* As2S2Se (R3m): rev-vdW-DF2 elastic constant C33 42.88 GPa, elastic constant C44 21.25 GPa, Poisson's ratio (Hill average) 0.231
* Nb2CSb MAX phase: AM05 volume 16 Å³ per atom
* W3TaSe8 (P-6m2), -0.8% equibiaxial strain in (0001): GFN1-xTB (tight binding) volume 18 Å³ per atom
* Bi3Ba4LiO12 (Im-3m): AM05 (remark: doubtful: it includes the strain energy of another functional's geometry) formation energy -1.8 eV per atom